Q: What does HSE06 give for a vanadium-on-Mo substitution (site 1 of 3) in Mo3SnS7Te in No. 156 (on 1 of 9 sublattice sites) (remark: doubtful: it includes the strain energy of another functional's geometry)?
A: The substitution energy is 0.05 eV.

Q: What does r2SCAN give for the (0001) surface of Mg3YCu3 in P63/m (4.4 Å film)?
A: The workfunction is 4.02 eV.

Q: What does SevenNet-0 (machine-learned potential) give for Li5CuO4 (lithium copper oxide) in No. 2 (remark: without LO-TO splitting)?
A: The highest phonon wavenumber at q = 0 (without LO–TO splitting) is 565 1/cm.

Q: What does LDA give for the Y_Ti defect in L10 TiAl (on 1 of 16 sublattice sites) (remark: doubtful: it includes the strain energy of another functional's geometry)?
A: The substitution energy is 0.94 eV.

Task: estimate the HSEsol result for the Pt_Co defect in intermetallic MgZrIrCo in No. 216 (on 1 of 8 sublattice sites).
Answer: density of states within about 0.4 eV of the Fermi energy 0.355 states/eV per atom, spin polarization near E_F 0.58 % and largest on-site spin moment 1.623 Bohr magnetons

Task: estimate the HSEsol+SOC result for the (001) surface of LuTaO4 in C2/m (13.4 Å film).
Answer: electron affinity (EA) 3.53 eV

Q: What does HSE06 give for a neutral W vacancy in TaWMo2 in P4/mmm (32-atom cell, from the pure elements) (remark: doubtful: it includes the strain energy of another functional's geometry)?
A: The energy of formation is 5.27 eV.

Task: estimate the HSE06 result for the (100) surface of YZnRhGe2 in I-4m2 (8.0 Å film) (remark: doubtful).
Answer: workfunction 3.66 eV

Task: estimate the HSE06 result for CaRhZn in Pnma (remark: doubtful: it includes the strain energy of another functional's geometry).
Answer: ΔE_f -0.50 eV/atom

Q: What does PBEsol give for the neutral N_i defect in ordered Sr1.5Ca0.5Zn in No. 123 (24-atom simulation cell)?
A: The density of states within about 0.4 eV of the Fermi energy is 0.770 states/eV per atom.

Task: estimate the r2SCAN+D3(BJ) result for the Te_P defect in MgP2H10O10 in No. 2 (on 1 of 4 sublattice sites).
Answer: substitution energy 5.63 eV

Q: What does r2SCAN+rVV10 give for the neutral Cd_i defect in ordered Cd0.625Hg0.25Zn0.125S in No. 1 (pure-element reservoirs, 32-atom supercell) (remark: doubtful: it includes the strain energy of another functional's geometry)?
A: The energy of formation is 0.60 eV.

Task: estimate the rev-vdW-DF2 result for Sb substituting for Ge (site 2 of 4) in Sc2Nb3Ge3 in Amm2 (1 in 12).
Answer: density of states within about 0.4 eV of the Fermi energy 0.554 states/eV per atom

Q: What does PBEsol give for Cd2ZnS2Te in Cm?
A: The lowest optical phonon frequency at Γ (imaginary shown as negative) is 41.36 1/cm.

Q: What does HISS give for a (11-20) slab of CaSn2Te3 (calcium tin telluride) in No. 164 (d_slab = 6.7 Å)?
A: The VBM depth below vacuum is 4.60 eV.

Q: What does HSE06 give for the neutral Vac_Nb defect (4-fold site) in ZnTiNb2O8 (zinc titanium niobium oxide) in No. 3 (pure-element reservoirs, 24-atom supercell) (remark: doubtful: it includes the strain energy of another functional's geometry)?
A: The energy of formation is 17.38 eV.